Calculated properties

We ran r2SCAN on r2SCAN+rVV10 geometries on a surface Ru atom (bonded to 2 H and 9 Ru, and to S of the adsorbate; 0.1 Å above the adsorbate-free surface's top heavy atom; one of 2 alike) beside intact adsorbed SO2 on Ru(0001) with 1 ML of H in fcc sites (0.99 nm⁻² coverage) (remark: a bond of the surface opens) and found that its ground-state Bader charge of Ru is 0.16 e, its net Bader charge of the core-ionized ruthenium atom, core-hole charge included is -0.16 e and its CLS_max − CLS_min for Ru 3d5/2 over like atoms (initial state) is 0.05 eV.